{"compound": "B-site Si substitutional in a freestanding hexagonal BN sheet", "method": "r2SCAN+rVV10", "equilibrium charge state at midgap [e]": 0.00}
{"compound": "Ge_S defect in a free-standing 2H-MoS2 monolayer", "method": "r2SCAN+rVV10", "equilibrium charge state at midgap [e]": 0.00}
{"compound": "Co on W's site in free-standing monolayer 2H-WS2", "method": "HSE06", "equilibrium charge state at midgap [e]": 0.00, "maximum stable charge state [e]": 1, "lowest thermodynamically stable charge state [e]": -1}
{"compound": "Cl_Se + V_Se (same atomic plane) in a free-standing 2H-WSe2 ML", "method": "dielectric-dependent range-separated hybrid r2SCAN", "equilibrium charge state at midgap [e]": 0.00, "maximum stable charge state [e]": 1, "lowest thermodynamically stable charge state [e]": -1}